Relaxed structures from a DFT study of a Ga vacancy near the interface of Al2SiO5 on GaN(0001)

They can include metastable forms and reference structures, such as a clean host or a free molecule. Learned potentials proposed many of the starting structures, and made any amorphous part.

A periodic cell (Al60Ga149H8N150O152Si30, charge +2, net moment 1 μB), relaxed in HSE06:
549
Lattice="11.037 11.47 0 -11.92 11.47 0 0.5053 -0.5656 23.5528" pbc="T T T"
N 0.452 1.657 0.036
N 4.964 6.277 0.018
N -10.486 10.131 0.046
N -8.336 12.387 0.035
N 3.144 12.39 0.048
N 2.684 3.96 0.099
N -3.413 5.551 0.091
N -1.204 7.848 0.076
N -4.246 8.599 0.069
N 7.238 8.594 0.084
N 0.994 10.134 0.063
N -2.101 10.869 0.099
N 9.379 10.862 0.088
N 0.02 13.131 0.084
N 2.247 15.429 0.105
N -3.852 17.018 0.111
N -1.641 19.308 0.08
Ga 3.633 7.539 0.545
Ga -3.465 12.188 0.512
Ga 8.017 12.189 0.497
Ga 4.945 12.949 0.5
Ga -6.54 12.953 0.506
Ga 7.125 15.199 0.544
Ga 3.198 18.996 0.539
Ga -0.804 3 0.623
Ga 1.402 5.291 0.625
Ga -1.609 6.004 0.613
Ga -4.788 6.819 0.637
Ga -5.634 9.828 0.572
Ga 5.851 9.835 0.569
Ga -8.662 10.547 0.588
Ga 2.816 10.554 0.603
Ga -4.354 15.197 0.567
Ga -7.426 15.98 0.6
Ga 4.061 15.979 0.591
Ga 0.976 16.764 0.644
Ga -2.048 17.473 0.633
Ga 0.576 8.332 0.666
Ga -2.545 9.078 0.738
Ga -11.811 11.379 0.71
Ga -0.333 11.376 0.735
Ga -9.691 13.651 0.674
Ga 1.8 13.657 0.703
Ga -1.239 14.469 0.668
Ga -5.229 18.288 0.655
Ga 0.144 19.798 0.659
Ga -2.977 20.548 0.74
N -3.874 3.741 2.513
N -7.854 7.559 2.539
N -5.625 9.878 2.54
N 5.857 9.882 2.54
N -3.443 12.158 2.501
N 8.038 12.159 2.483
N -6.514 12.91 2.492
N 4.963 12.911 2.484
N -4.314 15.209 2.541
N -0.782 2.982 2.576
N 1.429 5.297 2.579
N -1.647 6.043 2.575
N -4.751 6.809 2.593
N 3.625 7.565 2.558
N 0.566 8.334 2.6
N -8.711 10.612 2.553
N 2.763 10.617 2.57
N -11.814 11.378 2.631
N -9.623 13.655 2.601
N 1.856 13.66 2.629
N -1.226 14.449 2.618
N -7.405 15.968 2.586
N 4.074 15.967 2.561
N 0.99 16.763 2.597
N -2.087 17.508 2.592
N -5.191 18.279 2.619
N 0.127 19.799 2.596
N -2.526 9.099 2.656
N -0.339 11.376 2.655
N -2.961 20.568 2.656
Ga 0.533 1.704 3.235
Ga -2.556 2.473 3.161
Ga 2.736 3.989 3.176
Ga -0.332 4.767 3.207
Ga -3.424 5.526 3.179
Ga -6.525 6.286 3.174
Ga 4.951 6.293 3.181
Ga 1.883 7.06 3.226
Ga -1.196 7.815 3.241
Ga -4.316 8.59 3.212
Ga 7.168 8.604 3.206
Ga -7.391 9.337 3.178
Ga 4.092 9.349 3.178
Ga -10.463 10.114 3.227
Ga 1.012 10.111 3.248
Ga -2.121 10.895 3.237
Ga 9.363 10.902 3.219
Ga -5.196 11.649 3.176
Ga 6.284 11.66 3.17
Ga -8.274 12.389 3.184
Ga 3.212 12.395 3.198
Ga -3.002 13.934 3.189
Ga -6.075 14.689 3.163
Ga 5.402 14.698 3.156
Ga 2.317 15.466 3.197
Ga -0.768 16.237 3.228
Ga -3.86 16.993 3.188
Ga 1.453 18.531 3.233
Ga -1.633 19.284 3.242
Ga 0.096 13.168 3.259
N -2.529 2.479 5.118
N 2.735 3.982 5.137
N -3.409 5.532 5.14
N -6.513 6.292 5.136
N -7.387 9.353 5.149
N -5.179 11.647 5.146
N 6.295 11.655 5.135
N -8.271 12.397 5.145
N -6.056 14.692 5.143
N 5.412 14.704 5.117
N 0.56 1.705 5.18
N -0.313 4.769 5.155
N 4.971 6.302 5.188
N 1.882 7.066 5.177
N -1.187 7.835 5.194
N -4.303 8.596 5.17
N 7.182 8.609 5.17
N 4.097 9.368 5.154
N -10.466 10.12 5.178
N 1.008 10.118 5.203
N -2.1 10.895 5.188
N 9.386 10.898 5.167
N 3.207 12.406 5.16
N 0.112 13.165 5.21
N -2.982 13.94 5.159
N 2.318 15.46 5.159
N -0.763 16.233 5.183
N -3.847 17.001 5.16
N 1.446 18.532 5.181
N -1.635 19.295 5.195
Ga 4.495 4.479 5.69
Ga 6.77 6.824 5.739
Ga 0.125 -0.077 5.8
Ga 2.33 2.197 5.812
Ga -0.764 2.989 5.779
Ga -3.86 3.744 5.751
Ga 1.445 5.278 5.803
Ga -1.639 6.037 5.777
Ga -4.75 6.799 5.764
Ga -7.816 7.568 5.789
Ga 3.629 7.604 5.756
Ga 0.577 8.338 5.847
Ga -2.534 9.099 5.798
Ga 8.956 9.113 5.792
Ga -5.632 9.86 5.794
Ga 5.856 9.878 5.801
Ga -8.703 10.62 5.82
Ga 2.772 10.632 5.823
Ga -0.328 11.378 5.833
Ga -3.421 12.161 5.804
Ga 8.062 12.18 5.765
Ga -6.519 12.901 5.757
Ga 4.969 12.935 5.769
Ga 1.889 13.682 5.807
Ga -1.209 14.448 5.794
Ga -4.289 15.224 5.772
Ga 4.089 15.98 5.762
Ga 1.013 16.743 5.793
Ga -2.079 17.508 5.801
Ga 0.138 19.814 5.817
N -0.733 3 7.728
N -3.852 3.748 7.704
N 4.497 4.494 7.665
N 1.476 5.304 7.747
N -1.613 6.045 7.721
N -4.75 6.804 7.722
N -7.811 7.565 7.737
N 8.966 9.107 7.75
N 8.077 12.193 7.706
N -6.52 12.926 7.727
N 4.962 12.945 7.717
N 4.085 15.982 7.717
N 1.016 16.745 7.745
N 0.134 -0.078 7.752
N 2.36 2.182 7.771
N 6.754 6.831 7.766
N 3.668 7.585 7.755
N 0.622 8.345 7.815
N -2.518 9.099 7.76
N -5.629 9.875 7.762
N 5.864 9.872 7.771
N -8.7 10.619 7.795
N 2.779 10.619 7.792
N -0.331 11.372 7.802
N -3.406 12.177 7.766
N 1.887 13.675 7.78
N -1.201 14.451 7.753
N -4.287 15.251 7.771
N -2.087 17.505 7.763
N 0.15 19.824 7.773
Ga 4.973 6.272 7.964
Ga -6.086 14.71 8.179
Ga -2.499 2.508 8.344
Ga -3.391 5.54 8.296
Ga -4.293 8.579 8.348
Ga 9.392 10.921 8.345
Ga -5.188 11.676 8.348
Ga 6.309 11.697 8.319
Ga 0.57 1.711 8.386
Ga 2.738 3.987 8.445
Ga -0.28 4.779 8.382
Ga -6.513 6.279 8.384
Ga -1.168 7.822 8.364
Ga 7.214 8.628 8.413
Ga -7.395 9.322 8.422
Ga 4.103 9.352 8.443
Ga -10.474 10.142 8.439
Ga -2.107 10.873 8.424
Ga 3.23 12.403 8.401
Ga 0.112 13.163 8.385
Ga -2.954 13.959 8.374
Ga 5.414 14.731 8.352
Ga 2.341 15.474 8.382
Ga -0.736 16.231 8.36
Ga -3.847 17.05 8.408
Ga 1.475 18.529 8.378
Ga -1.614 19.299 8.356
Ga 1.937 7.047 8.461
Ga 1.019 10.137 8.474
Ga -8.244 12.384 8.468
N -3.366 5.561 10.219
N 6.31 11.74 10.238
N -6.022 15.177 10.18
N 0.547 1.698 10.331
N -2.477 2.549 10.299
N 2.672 3.939 10.308
N -0.258 4.807 10.332
N -6.521 6.254 10.342
N -1.118 7.819 10.299
N -4.288 8.556 10.314
N 9.368 10.981 10.281
N -5.17 11.7 10.263
N 5.413 14.753 10.301
N -0.708 16.219 10.316
N 1.484 18.52 10.313
N -1.578 19.272 10.297
N 2.052 7.057 10.438
N 7.304 8.709 10.374
N -7.39 9.285 10.391
N 4.115 9.333 10.392
N -2.157 10.876 10.411
N 3.237 12.403 10.375
N 0.096 13.152 10.351
N -2.939 14.006 10.358
N 2.335 15.467 10.354
N -3.822 17.143 10.41
N -10.523 10.148 10.451
N 1.01 10.171 10.482
N -8.231 12.308 10.458
N -6.722 16.047 10.546
Ga -3.836 3.813 10.848
Ga -5.589 9.821 10.84
Ga 2.344 2.222 10.918
Ga -0.707 3.037 10.946
Ga -1.612 6.047 10.863
Ga -4.736 6.751 10.854
Ga 9.104 9.198 10.937
Ga 5.895 9.956 10.885
Ga 8.045 12.257 10.877
Ga 5.003 12.962 10.928
Ga 1.879 13.675 10.883
Ga -4.144 15.346 10.948
Ga 1.049 16.766 10.948
Ga -1.978 17.519 10.912
Ga 0.166 19.781 10.93
Ga 0.041 -0.015 11.006
Ga 1.558 5.244 11.021
Ga 0.624 8.319 10.97
Ga -2.51 9.017 10.998
Ga -0.409 11.398 11.037
Ga -3.459 12.214 10.955
Ga -1.143 14.469 10.987
Ga 4.094 15.974 11.043
Ga -7.814 7.499 11.108
Ga -8.743 10.513 11.112
Ga 2.831 10.638 11.105
Ga 7.132 7.097 11.339
Ga 3.641 7.715 11.364
Ga -6.57 12.289 11.415
O 5.394 7.06 11.881
H -2.331 20.659 12.391
H -2.427 8.621 12.479
O -5.71 10.663 12.505
O -4.672 6.357 12.63
O 5.797 10.432 12.597
O 2.13 1.919 12.736
O -3.881 3.831 12.697
O -1.709 5.692 12.709
O 7.877 12.552 12.748
O 1.816 13.515 12.742
O -2.063 16.94 12.729
O 0.482 19.608 12.738
O 0.849 8.234 12.784
O 10.594 11.826 12.848
O -3.627 12.664 12.814
O 5.033 13.307 12.788
O -4.445 15.411 12.764
O -0.393 3.168 12.877
O 1.164 5.498 12.914
O -8.325 10.417 12.906
O 3.189 10.378 12.889
O -0.866 11.844 12.876
O -6.524 13.388 12.87
O -0.76 14.57 12.892
O 3.717 15.629 12.911
O 0.807 16.892 12.852
O 3.132 18.539 12.887
O 3.7 4.019 13.129
O 3.414 7.356 13.272
O -4.049 18.559 13.256
Al 6.693 13.74 13.397
Al 0.532 1.745 13.52
Al -0.368 4.84 13.491
Al -3.315 5.457 13.498
Al 0.206 13.178 13.522
Al -4.877 13.795 13.471
Al -0.658 16.223 13.507
Al -3.667 16.837 13.533
Al 3.448 13.696 13.59
Al 5.174 7.17 13.678
Al 9.005 11.596 13.746
Al -8.242 13.754 13.669
O 8.039 10.039 13.786
O -3.482 10.169 13.823
Al -2.462 11.695 13.835
Al 1.733 18.112 13.799
Al 2.017 6.593 14.019
Si 6.36 10.035 14.009
Si -5.16 10.187 13.963
Al -5.197 7.077 14.173
Si 0.457 8.878 14.201
Si -0.014 20.181 14.165
O -5.667 8.706 14.253
O 5.956 8.524 14.408
Al 8.604 8.483 14.448
O -1.08 9.062 14.445
Si -8.77 10.766 14.406
Si 2.829 10.781 14.395
Si 3.837 16.229 14.445
O -1.574 20.021 14.409
Si 4.102 4.649 14.532
O 5.362 5.639 14.486
O -3.439 7.131 14.549
O -10.303 10.114 14.474
O 1.289 10.225 14.507
O 3.058 12.345 14.637
Al -2.74 8.727 14.736
O -8.571 12.334 14.662
O 5.089 17.116 14.82
O -2.817 4.575 14.922
O 0.993 7.582 15.136
O -5.541 11.186 15.129
O 6.752 13.797 15.078
O -4.762 13.923 15.135
O 3.697 14.702 15.117
O -3.423 16.321 15.128
O 2.496 16.945 15.102
O 0.673 18.942 15.051
O 0.698 1.708 15.197
O 6.049 11.071 15.16
O 0.347 13.146 15.19
O -0.797 16.668 15.245
O -0.339 5.283 15.257
O 2.853 5.473 15.278
O 9.209 12.088 15.341
O -7.808 14.669 15.336
O -2.274 12.256 15.411
O -8.019 10.261 15.841
O 3.539 10.253 15.842
Si -1.757 4.811 16.036
O 8.313 8.85 16.124
Si -2.187 16.264 16.085
O -3.016 9.354 16.286
Al -0.377 18.252 16.445
Al 0 6.8 16.522
Al 1.098 0.953 16.635
Al 5.183 11.019 16.639
Al 0.687 12.378 16.635
Si -5.248 13.916 16.625
Si 6.318 13.854 16.574
Al -6.345 11.063 16.655
Al 3.34 13.816 16.707
O 4.952 12.926 16.811
O -1.887 14.839 16.825
O -1.446 3.472 16.89
O -10.709 10.684 16.94
Al 9.018 12.531 16.93
O -6.569 12.937 16.893
Al -8.191 13.835 16.895
O -1.807 6.187 16.958
O 0.805 10.657 16.955
Al -2.445 12.799 16.987
O 1.22 15.019 16.979
Al 2.279 16.482 16.975
O -2.151 17.589 17.041
O 1.607 3.486 17.091
Al 2.636 4.971 17.109
O 6.175 15.29 17.232
O 2.33 12.485 17.304
O -5.451 15.355 17.254
O -0.795 19.73 17.258
O -0.368 8.249 17.422
Al -8.858 10.645 17.412
Al 2.673 10.643 17.414
O -9.205 12.483 17.377
O 0.989 17.678 17.418
O 1.38 6.212 17.491
O 7.399 13.013 17.543
Si 8.104 9.493 17.569
O -4.126 13.126 17.566
O -4.804 6.768 17.74
O 6.528 10.034 17.677
O -4.989 10.165 17.746
Al -0.29 14.739 17.713
O 3.555 15.319 17.701
O 3.418 18.057 17.713
Al 0.06 3.249 17.78
O 3.842 6.586 17.772
O 6.669 6.708 17.797
Si -3.373 9.737 17.756
O -0.312 1.36 17.867
O 3.899 3.842 17.913
O -0.641 12.889 17.876
Si -0.068 20.927 17.948
Si 0.39 9.483 18.015
O 8.982 10.957 17.965
Al -3.088 6.757 18.224
O 2.011 9.069 18.225
O -7.298 10.769 18.214
O 4.248 10.774 18.208
O -2.555 11.201 18.175
Al -3.525 18.128 18.244
O 1.545 20.517 18.18
Si -6.189 6.871 18.536
Al 2.375 7.336 18.497
Al 1.95 18.792 18.459
Si 5.282 6.866 18.578
Al 5.101 15.517 18.584
O 8.498 8.378 18.66
O -3.048 8.482 18.718
Al -6.425 15.539 18.68
Al -6.056 10.044 19.222
Al 5.5 10.03 19.2
O -0.247 10.249 19.246
Al 10.215 11.515 19.21
O -0.665 15.585 19.168
O -0.704 21.618 19.226
O -0.236 4.097 19.267
O -2.695 5.354 19.288
O -6.521 8.285 19.282
O 4.983 8.292 19.31
Al -1.209 11.65 19.259
O -3.158 16.724 19.291
Al -4.394 13.19 19.429
Al 7.056 13.178 19.397
O -2.411 2.586 19.548
O -2.767 13.987 19.515
O 4.917 17.017 19.546
O 5.333 5.569 19.623
O 5.698 14.234 19.635
Si -1.803 4.125 19.734
O -5.736 14.272 19.68
Si -2.193 15.541 19.71
O 6.743 11.476 19.903
O -4.821 11.532 19.977
O 2.06 6.984 20.107
O 1.617 18.419 20.064
O -0.855 0.866 20.846
O -1.256 12.367 20.925
O -6.134 10.007 21.081
O 5.372 10.035 21.069
O 1.381 2.564 21.306
O 2.308 4.725 21.325
O -2.092 7.327 21.306
O -10.201 11.082 21.303
O 1.299 11.103 21.336
O 0.947 14.037 21.338
O -1.813 15.281 21.329
O 1.872 16.185 21.33
O -2.538 18.761 21.313
O -1.436 3.834 21.355
O -5.125 7.466 21.355
O 6.353 7.485 21.383
O -8.557 9.033 21.376
O 2.94 9.073 21.389
O -3.453 9.831 21.358
O 8.053 9.819 21.357
O 7.139 13.346 21.364
O -4.281 13.426 21.382
O 4.133 14.039 21.441
O -7.33 14.089 21.445
Al -2.101 2.131 21.509
Al -5.816 5.847 21.516
O 0.258 6.023 21.485
Si 2.416 6.349 21.532
O 4.045 6.689 21.55
Al -6.877 8.419 21.538
Al 4.611 8.449 21.539
O 0.241 8.649 21.476
Si -4.731 10.783 21.487
Si 6.783 10.792 21.469
Si 5.756 14.359 21.538
O -5.24 15.937 21.54
O 6.224 15.898 21.493
O -0.164 17.484 21.493
Si 1.971 17.813 21.507
O 3.606 18.132 21.509
O -0.213 20.101 21.473
Al 0.419 4.231 21.554
Al 5.656 5.868 21.551
Al -2.503 13.603 21.561
Si -5.698 14.396 21.552
Al 0.008 15.696 21.617
Al 0.787 0.976 21.722
Al -3.56 8.122 21.731
Al 7.927 8.115 21.748
Al 3.019 3.2 21.803
Si -9.967 9.582 21.823
Si 1.523 9.597 21.84
Al 0.37 12.455 21.779
Al 2.586 14.663 21.815
Si -0.609 7.323 21.871
Si -1.052 18.775 21.875
H -2.934 4.995 22.625
H -1.589 10.223 22.635
H 9.884 10.211 22.624
H -7.873 11.825 22.569
H 3.593 11.828 22.583
H -3.388 16.466 22.645
N -4.747 11.117 23.264
N 6.744 11.11 23.254
N -2.029 1.921 23.413
N 2.306 6.52 23.393
N 5.861 14.15 23.434
N 1.872 17.986 23.381
N 0.201 4.169 23.512
N -6.004 5.704 23.538
N -6.848 8.729 23.502
N 4.632 8.741 23.514
N -2.462 13.398 23.458
N -5.616 14.155 23.451
N -0.235 15.637 23.548
